freestanding HfO₂ membrane with (100) faces and 6 cation layers, derived from the antipolar orthorhombic Pbca polymorph, hkl in the 10.0 × 5.2 × 5.0 Å cell setting, NH-for-O substitution at 1 per 26 Å² on each face
functional: LDA on r2SCAN+rVV10 geometries
remark: not checked against measurements; the bare film is only metastable
total-energy change per substitution of NH for O on the bare film, with uptake of NH₃ and release of H₂O (negative when energetically favoured): 1.314 eV